{"compound": "MgPSe2S", "space_group": "C2/m", "method": "the study of doping limits (r²SCAN+rVV10, against HSE06's band edges)", "n-type doping limit (E_CBM − E_F) [eV]": 1.07, "p-type doping limit relative to the valence band maximum [eV]": 0.14}
{"compound": "Cd2GeS4", "space_group": "I-42m", "method": "the study of doping limits (r²SCAN, against HSE06's band edges)", "n-type doping limit (E_CBM − E_F) [eV]": 0.30, "p-type doping limit relative to the valence band maximum [eV]": 0.88}
{"compound": "CdInBr3", "space_group": "Pnma", "method": "the study of doping limits (r²SCAN+rVV10, against HSE06's band edges)", "n-type doping limit (E_CBM − E_F) [eV]": 1.06}
{"compound": "Mg4ZnSe5", "space_group": "R3m", "method": "the study of doping limits (r²SCAN, against HSE06's band edges)", "n-type doping limit (E_CBM − E_F) [eV]": -0.21}
{"compound": "CdZnSi2As4", "space_group": "I-4", "method": "the study of doping limits (r²SCAN, against HSE06's band edges)", "n-type doping limit (E_CBM − E_F) [eV]": 0.40, "p-type doping limit relative to the valence band maximum [eV]": -0.09}
{"compound": "CaB2C6", "space_group": "Fmm2", "method": "the study of doping limits (r²SCAN+rVV10, against HSE06's band edges)", "n-type doping limit (E_CBM − E_F) [eV]": -0.58, "p-type doping limit relative to the valence band maximum [eV]": 0.50}
{"compound": "SrSmAlO4", "space_group": "I4mm", "method": "the study of doping limits (r²SCAN, against HSE06's band edges)", "n-type doping limit (E_CBM − E_F) [eV]": 0.90, "p-type doping limit relative to the valence band maximum [eV]": 1.64}
{"compound": "Tl2HgSnSe4", "space_group": "I-42m", "method": "the study of doping limits (r²SCAN, against HSE06's band edges)", "n-type doping limit (E_CBM − E_F) [eV]": 0.40}